DFT-PBEsol run on Ni₃AuSn₂ (No. 191) finished: elastic constant C33 = 245.7 GPa, elastic constant C44 = 52.89 GPa, Drude plasma energy (mean over directions) = 4.599 eV, Drude plasma energy (in the basal plane) = 3.557 eV, Drude plasma energy (along c) = 6.175 eV, resistivity times mean free path, ρλ (mean over directions) = 14.75 10⁻¹⁶ Ω m²
DFT (r2SCAN) run on ZrHf₂Ru (No. 99), in the unit cell of ZrTa₂Ru finished: phonon-limited resistivity at 300 K = 31.1 μΩ cm
DFT-PBEsol run on Sr₂MgAl₃ (No. 8) finished: transverse speed of sound in a polycrystal = 3.004 km/s, elastic Debye temperature = 334.2 K
rVV10 run on Pb2PtS6 (C2/m) (remark: without LO-TO splitting) finished: highest zone-center phonon frequency = 302 cm-1